Calculated properties

| compound | case | functional | remark | total spin population on the N atoms [electrons] | total spin population on the P atoms [electrons] | total spin population on the Si atoms [electrons] |
|---|---|---|---|---|---|---|
| β-Si3N4 | P_Si-P_Si complex, q = -1, S = 1/2, approximately C1 symmetry | PBEsol on HSE06 geometries | this charge is never the stable one | 0.34 | 0.53 | 0.13 |